First-principles data

With r2SCAN meta-GGA, we obtain for Sc2IrGa8 [P4/mmm, No. 123] a width of hyperbolic range of 0.00 eV and a mean interband ε2 from 800 to 2500 nm of 37.